Q: What does ωB97M-V/SMD//B3LYP-D4 give for TS2 (In(OH)2(H2O)-AsH2 + HF, In–As cleavage, InAs cluster model, aq.) (4 further explicit waters, etchant at 1 mol/L, a path on which the metal first binds the new group; at this point: 3 H transfers)?
A: The In-As Wiberg bond order (bond to the leaving group) is 0.73, the partial charge on the central In from IAO population analysis is 1.41 e and the intrinsic atomic orbital (IAO) charge of the departing arsenic is 0.04 e.